DFT results

- AgCuGe4Hf2 (P-4m2): PET-OMAD-S (machine-learned potential) excess enthalpy over a mechanical mixture of P4/nmm HfCuGe2 and P4/nmm HfAgGe2 15.80 meV/atom
- Ag3CuGe8Hf4 (I-42m): GAM (remark: doubtful: it includes the strain energy of another functional's geometry) excess enthalpy over a mechanical mixture of P4/nmm HfCuGe2 and P4/nmm HfAgGe2 14.62 meV/atom